Computed values

Q: What does r2SCAN meta-GGA give for AgTeSe2 [I4/mmm]?
A: The width of hyperbolic range is 0.00 eV and the mean interband ε2 from 800 to 2500 nm is 44.

Q: What does r2SCAN meta-GGA give for Mg4RhPt3 intermetallic [P4/mmm]?
A: The width of hyperbolic range is 0.00 eV and the mean interband ε2 from 800 to 2500 nm is 49.